DFT results

According to r2SCAN+rVV10, a self-supporting (001)-cut sheet of tetragonal anatase (I41/amd) TiO₂ made up of 10 layers of cations (before adsorption) (remark: not checked against measurements) has a mean bond length in cation layer 1 (counted from the surface, mean of both faces) of 1.879 Å, a mean bond length in cation layer 2 (counted from the surface, mean of both faces) of 1.943 Å, a mean bond length in cation layer 3 (counted from the surface, mean of both faces) of 1.945 Å, a mean bond length in cation layer 4 (counted from the surface, mean of both faces) of 1.944 Å and a mean bond length in cation layer 5 (counted from the surface, mean of both faces) of 1.944 Å.
At the HSE06 on r2SCAN geometries level, an In atom (bonded to 5 O at 2.08 to 2.17 Å) in a-InGaZnO (In:Ga:Zn = 4:2:3) (pristine, quenched model 2) (remark: such values missed their lab check, which had only other elements; a learned potential made the glass) shows a quadrupole coupling C_Q of ¹¹⁵In of 289 MHz.
According to DFT (r2SCAN), an In atom (neighbours O at 2.07, 2.08, 2.15 and 2.17 Å; nearest metal Zn at 2.91 Å; 4.4 Å from the defect) at an O vacancy (charge +1; the missing O was bonded to 2 In and 1 Ga; nearest metals In at 2.0 Å, In at 2.1 Å, Ga at 2.3 Å, Ga at 3.5 Å and In at 3.8 Å) in non-crystalline InGaZnO₄ formed by cooling at 270 kelvin per picosecond (remark: a learned potential made the glass; this form is never the stable one in HSE06) has a net s spin on the atom (in its PAW sphere) of 0.006 electrons, a net p spin on the atom (in its PAW sphere) of 0.002 electrons and a net d spin on the atom (in its PAW sphere) of 0.000 electrons.
According to harmonic transition-state theory on RPBE//rev-vdW-DF2, the elementary step CH₃OH* → CH₃* + OH* over Rh(111) in the presence of 9.9 preadsorbed CO species per nm² (simulation cell of 1.01 nm² in the surface plane) (remark: the barrier may be too high, as the path starts above the reactants' lowest state) has a log10 of the backward rate constant in s⁻¹ (300 °C, per site at unit coverages) of 2.2 and a log10 of the reaction probability per collision from the gas (300 °C, if the layer doesn't block it) of -27.8.
At the PBE0-D3(BJ)/SMD//B3LYP-D4 with no outer waters and a literature proton hydration energy level, the aqueous equilibrium [OsO4(OH)]⁻ + H2O ⇌ [OsO4(OH)2]²⁻ + H⁺ (remark: the same calculation in ωB97M-V/SMD missed its lab check; the method's mean absolute error on like measurements is 4.1 log units) shows a pKa at 25 °C of 23.7.
According to transition-state theory on RPBE with PBEsol's prefactor, a single Mo atom adsorbed on Ti(0001) at a biaxial strain of −1.5% (remark: not checked against measurements; functionals disagree on its spin) has a rate per path of hopping in the easiest direction (25 °C) of 9.4e+09 s⁻¹ and a rate per path of hopping in the easiest direction (100 °C) of 2.7e+10 s⁻¹.
At the r2SCAN + Boltzmann transport with a constant mean free path level, YNiGa2 [Cmcm] (r2SCAN structure, axes a < c < b) (remark: this method missed its lab check; so anisotropic that a polycrystal's value can lie far from the mean) shows an apparent carrier density from the size of the mean Hall coefficient at 295 K of 2.55 ×10²² cm⁻³ and a Hall mobility at 295 K per nm of mean free path of 1.39 cm²/(V s).
At the rev-vdW-DF2//r2SCAN+rVV10 level, the reaction C2H5O* + H2O → EtOH + OH* at a full inhibitor layer of ethanol (bound by EtOH → C2H5O* + ½ H2; 4.7 per nm²) on Cu(111) (clean surface) (lateral cell area: 1.48 nm²) (remark: r2SCAN+rVV10 missed its lab check on layers' densities and losses) shows a transition-state energy (relative to the separated reactants) of -0.13 eV, a reaction energy (from the separated reactants to the adsorbed products) of -0.27 eV, a reaction energy (from the separated reactants to the separated products) of 0.40 eV and a desorption energy of the gaseous product of 0.67 eV.